{"formula": "La4Te2SeS5", "sg": "P1", "xc": "PBEsol", "energy of mixing from La4Se3S5 and La4Te3S5 in the P1 structure [meV/atom]": 17.25}